MgZn2O3 in Immm | DFT (r2SCAN) | ΔEf -1.73 eV/atom
CaCo2Ga3 in Cmcm | DFT (r2SCAN) | ΔEf -0.34 eV/atom
EuErTe2 in R-3m | r2SCAN+rVV10 | ΔEf -1.73 eV/atom
CaB2O6 in Immm | DFT (r2SCAN) | ΔEf -1.98 eV/atom
Cu3InTe4 in I-42m | r2SCAN+rVV10 | ΔEf -0.19 eV/atom
Sc2NiGa3 in Cm | DFT (r2SCAN) | ΔEf -0.67 eV/atom
Pt5ZnAl2 in Cmmm | DFT (r2SCAN) | ΔEf -0.83 eV/atom
Mg12Pt60O in C2, treated as non-magnetic | DFT (r2SCAN) | ΔEf -0.41 eV/atom